HSE06 hybrid DFT predicts that AlB2-type zirconium boride (+1% uniaxial strain along [0001]) has a calculated band gap of 0.00 eV.
rVV10 predicts that CH3N3O2Se in P-1 has a calculated band gap of 2.87 eV.
SCAN gives Ru2MoZr3Si3 in Amm2 (-1.5% uniaxial strain along [001]) a calculated band gap of 0.00 eV.
SCAN predicts that ZnCu2O4 in I41/a has a calculated band gap of 0.84 eV.
HISS predicts that Ni4PtFe2 in Imm2 has a calculated band gap of 0.00 eV.
HSE06 hybrid DFT gives Ag6Pd2Sn3Sb in Pmm2 a calculated band gap of 0.00 eV.
r2SCAN-L predicts that CrTi2Zr2N5 in Cm (spins parallel) has a calculated band gap of 0.00 eV.
HSEsol predicts that InSb4Se7 in P-3m1 has a calculated band gap of 0.00 eV.